DFT results

Formula  Symmetry  Case  Method  Density of electronic states g(E) within roughly 0.2 eV on either side of the Fermi level [states/eV per atom]
Cd5S4Se  R-3m, rhombohedral  (11-20) slab, t_film = 5.8 Å  HSE06  0.138